- amorphous Al2O3 layer contacted on both sides by Ru(0001), Ru atom (bonded to 12 Ru at 2.61 to 2.73 Å; 4.2 Å into the electrode from the electrode's outer plane) in a stack: r2SCAN ΔSCF (remark: atoms' shifts narrowly missed their lab check; one small model of the interface; the stack has a lower, rebuilt form) difference of the Ru 3d binding energy from that of gaseous RuO4 (the solid's counted from the Fermi level, and the gas's from the vacuum level) -15.13 eV, core-level Ru 3d binding-energy shift (relative to the mean line inside the electrode) 0.00 eV